DFT results

Ir₁₂Sc₂B₇ (space group P6̄)
functional: r2SCAN meta-GGA
distance between the nearest iridium and boron atoms: 2.06 angstrom
distance between the nearest scandium and boron atoms: 2.76 angstrom

Ga₂InZn₂ (space group I4/mmm)
functional: r2SCAN meta-GGA
Ga–Ga nearest-neighbor distance: 2.49 angstrom
distance between the nearest zinc and gallium atoms: 2.59 angstrom
distance between the nearest indium and gallium atoms: 3.12 angstrom

Zn₇Ag₃ (space group C2/m)
functional: r2SCAN meta-GGA
distance between the nearest silver and zinc atoms: 2.71 angstrom

Cu₂Ca₂As₃ (space group Cmcm)
functional: r2SCAN meta-GGA
distance between the nearest copper and arsenic atoms: 2.46 angstrom
distance between the nearest calcium and copper atoms: 2.95 angstrom
distance between the nearest calcium and arsenic atoms: 2.96 angstrom

PdPb₂F₆ (space group Cmce)
functional: r2SCAN meta-GGA
distance between the nearest palladium and fluorine atoms: 1.98 angstrom
distance between the nearest lead and fluorine atoms: 2.52 angstrom

In₄RbI₅ (space group I4/m)
functional: r2SCAN+rVV10
distance between the nearest indium and iodine atoms: 3.42 angstrom
distance between the nearest rubidium and iodine atoms: 3.48 angstrom

ZnHf₄Ge (space group P4/mcc)
functional: r2SCAN meta-GGA
Ge–Ge nearest-neighbor distance: 2.62 angstrom
Zn–Zn nearest-neighbor distance: 2.62 angstrom
distance between the nearest hafnium and germanium atoms: 2.84 angstrom

BaCu2HfS4 (space group I222)
functional: r2SCAN meta-GGA
distance between the nearest copper and sulfur atoms: 2.18 angstrom
distance between the nearest hafnium and sulfur atoms: 2.40 angstrom
distance between the nearest barium and sulfur atoms: 3.29 angstrom